Calculated properties

## monoclinic O6 Tb1 V1 Zr1 [Pc]
r2SCAN results
heat of formation: -3.4 eV per atom

## trigonal Hf1 La2 O4 [P3m1]
r2SCAN+rVV10 results
remark: the magnetic order is undecided
maximum local magnetic moment: 0.21 μB
Js: 0.05 T
magnitude of the spin polarization at the Fermi level: 99 %

## orthorhombic Fe1 Ni2 [Cmmm]
r2SCAN results
G: 89 GPa
Young modulus: 232 GPa

## rhombohedral Fe3 Mo1 O6 [R3̄]
r2SCAN+U results
energy by which FM order is favored over the best competing order: -266 meV per magnetic atom

## monoclinic ordered Sr₀.₅Ca₀.₅SiF₆ [P2]
r2SCAN results
heat of formation: -3.8 eV per atom

## monoclinic Al2 Ba1 O5 Pd1 [C2]
PET-MAD, harmonic, on a structure that the potential relaxed and DFT didn't results
MLIP-predicted lowest ω_opt(Γ) (< 0 if imaginary): 32 cm-1
maximum phonon frequency at Γ from a machine-learned interatomic potential (no NAC): 940 cm-1
lowest phonon frequency at cell-doubling wavevectors from a machine-learning potential (negative if imaginary): 17 cm-1
wavenumber of the largest imaginary mode from a machine-learned force field (written as negative, 0 if absent): 0 cm-1
MLIP maximum phonon frequency: 966 cm-1
mean phonon frequency ⟨ω⟩ (MLIP): 396 cm-1

## cubic B1 Fe2 Pd6 [Fm3̄m], (211)-oriented surface
r2SCAN results
surface energy per unit area: 1.7 J/m²

## α-aluminium oxide [R3̄c]
r2SCAN results
fully quasi-harmonic mean linear thermal expansivity at room temperature computed with r2SCAN: 5.7 ppm/°C
fraction of the positive contribution to thermal expansion canceled by modes with negative Grüneisen parameters at room temperature (r2SCAN): 0.00 %
lab value: linear thermal expansion coefficient 9 10⁻⁶/K (Saphikon fibre)

## orthorhombic Ba2 Cr1 S4 [Pnma]
HSE06 results
heat of formation: -1.6 eV per atom

## cubic O7 Re1 V2 [Pa3̄]
HSE06 results
heat of formation: -2.1 eV per atom

## rhombohedral B6 Sb1 [R3̄m]
r2SCAN+rVV10 results
bulk modulus: 170 GPa

## MgAl2O4 [Cmcm]
the RPA on two polymorphs results
random phase approximation correction to the energy above the starting structure: 0.0 meV/atom
RPA energy relative to the starting structure: 0.0 meV/atom